Calculated properties

crystal	symmetry	system	method	remark	volume [Å³ per atom]
TiTaWMo	Cmm2, orthorhombic	-	LDA	-	15.7
Be₂CdZn₂Se₅	R3m, rhombohedral	-	SevenNet-l3i5 (machine-learned potential)	-	22.3
HfZrNiGa₃	R3m, rhombohedral	-	HSE12s	-	16.1
MgZnS2	I-42d	-	r2SCAN	-	21.0
Co3PtNi2	P3m1	-	HSE06	doubtful: the cell isn't fully relaxed	12.8
Al₂BP₂As	I-4m2, tetragonal	(001) biaxial strain, ε = -2.4%	r2SCAN	-	17.5
Rb₂NaCdF₆	Fm-3m, cubic	-	r2SCAN+SOC	-	16.4
Nb3Mo5	P4mm	-	PET-MAD-S 1.6 (machine-learned potential)	-	16.6